Simulation summary

crystal & system & theory & remark & result \\
\hline
polar orthorhombic (Pca21) ZrO2 with Ca on 6.25% of the cation sites and compensating vacancies on 3.12% of the O sites & (001) film at 0% biaxial strain, one quasi-random Zr30Ca2O62 cell, uniform polarization reversal with oxygen crossing the cation planes, through Pbcm & DFT (PBEsol) & not checked against measurements; the polar phase is strongly distorted & activation barrier for ferroelectric switching 161.6 meV per formula unit; energy of the switched state referenced to the as-built state, dopants staying on the same sites 9.5 meV per formula unit; switched charge density along c divided by two (P$_s$) 77.6 μC/cm2 \\
polar orthorhombic (Pca21) HfO2 with Ti on 12.5% of the cation sites & (001) film at +2% biaxial strain, one quasi-random Hf28Ti4O64 cell, lowest unconstrained path found for polarization reversal in 32 formula units & DFT (PBEsol) & not checked against measurements; the path passes a structure below both polar states; its saddle is one of uniform reversal & activation barrier for ferroelectric switching 0.3 meV per formula unit \\
wz-GaN:Sr,Zr with 25% Sr and 25% Zr as percentages of all cation sites & zero stress, single Ga$_{24}$Sr$_{12}$Zr$_{12}$N$_{48}$ SQS, lowest-energy unconstrained switching path found, 48 f.u. reversed & DFT (PBEsol) & not checked against measurements & activation barrier for ferroelectric switching 24.6 meV per formula unit \\
wurtzite-phase ZnS & stress-free, uniform polarization reversal through the layered hexagonal structure & HSE06 on r²SCAN+rVV10 geometries & not checked against measurements & activation barrier for ferroelectric switching 335.1 meV per formula unit \\
polar orthorhombic (Pca21) HfO2 with Mg on 3.12% of the cation sites and Mo on 3.12% of the cation sites & stress-free, one quasi-random Hf30MgMoO64 cell, uniform polarization reversal through the tetragonal structure & r2SCAN meta-GGA & not checked against measurements & activation barrier for ferroelectric switching 59.8 meV per formula unit; energy of the switched state referenced to the as-built state, dopants staying on the same sites -1.9 meV per formula unit; switched charge density along c divided by two (P$_s$) 51.0 μC/cm2 \\
Hf$_{0.5}$Zr$_{0.5}$O$_2$:Ti (Pca2₁, Ti on 12.5% of cation sites) & (111) layer under equibiaxial strain of +2%, one Hf$_{14}$Zr$_{14}$Ti$_4$O$_{64}$ special quasi-random cell, domain-wall-free polarization reversal through the tetragonal phase & r²SCAN+rVV10 & not checked against measurements & activation barrier for ferroelectric switching 37.9 meV per formula unit; energy of the switched state referenced to the as-built state, dopants staying on the same sites 8.7 meV per formula unit; switched charge density along c divided by two (P$_s$) 42.8 μC/cm2; out-of-plane P$_s$ 24.5 μC/cm2 \\
hexagonal wurtzite AlN with a cation-site Ti fraction of 2.08% and an anion-site C fraction of 2.08% & stress-free, single Al$_{47}$TiCN$_{47}$ special quasirandom structure, collective polarization reversal through the hexagonal-BN-like intermediate & r²SCAN+rVV10 & not checked against measurements & activation barrier for ferroelectric switching 214.8 meV per formula unit; energy of the switched state referenced to the as-built state, dopants staying on the same sites 8.0 meV per formula unit; switched charge density along c divided by two (P$_s$) 134.0 μC/cm2 \\
wurtzite AlN with Mg on 25% of the cation sites and Zr on 25% of the cation sites, with the dopants confined to every second basal plane & stress-free, Al24Mg12Zr12N48 cell, lowest unconstrained path found for polarization reversal in 48 formula units & HSE06 on r²SCAN+rVV10 geometries & not checked against measurements & activation barrier for ferroelectric switching 37.9 meV per formula unit \\
Cd-doped wurtzite ZnO with Cd on 25% of cation sites & (0001) thin film, +1% epitaxial strain, one Zn$_{36}$Cd$_{12}$O$_{48}$ SQS supercell, lowest unconstrained path found for ferroelectric switching of 48 f.u. & r²SCAN+rVV10 & not checked against measurements & activation barrier for ferroelectric switching 54.0 meV per formula unit \\
wurtzite-phase Zn$_{0.67}$Mg$_{0.33}$O with an uncompensated oxygen vacancy concentration of 4.17% of O sites & stress-free, single Zn$_{32}$Mg$_{16}$O$_{46}$ special quasirandom structure, collective polarization reversal through the hexagonal-BN-like intermediate & r²SCAN+rVV10 & not checked against measurements & activation barrier for ferroelectric switching 55.5 meV per formula unit; energy of the switched state referenced to the as-built state, dopants staying on the same sites -0.2 meV per formula unit; switched charge density along c divided by two (P$_s$) 82.9 μC/cm2 \\
Hf$_{0.25}$Zr$_{0.75}$O$_2$:Si (Pca2₁, Si on 6.25% of cation sites) & cell relaxed to zero stress, single Zr$_{23}$Hf$_7$Si$_2$O$_{64}$ SQS, all units switched together through Pbcm, oxygen penetrating the cation planes & DFT-LDA & not checked against measurements; a more distorted form of the stress-free polar phase is lower & activation barrier for ferroelectric switching 170.5 meV per formula unit; energy of the switched state referenced to the as-built state, dopants staying on the same sites 0.1 meV per formula unit; switched charge density along c divided by two (P$_s$) 80.1 μC/cm2 \\
wurtzite-structure ZnO with 8.33% cation-site occupancy by yttrium and 4.17% charge-compensating metal-site vacancies & zero stress, single Zn$_{42}$Y$_4$O$_{48}$ SQS, lowest-energy unconstrained switching path found, 48 f.u. reversed & DFT (PBEsol) & not checked against measurements & activation barrier for ferroelectric switching 52.2 meV per formula unit \\